Computed values

| Compound | Symmetry | Functional | Formation energy per atom [eV/atom] |
|---|---|---|---|
| tetragonal BaPd₂PSb | P4mm, tetragonal | rVV10 | -0.7 |
| tetragonal HfZr₂SnS₈ | I4̄, tetragonal | MACE-MPA-0 (machine-learned potential) | -1.1 |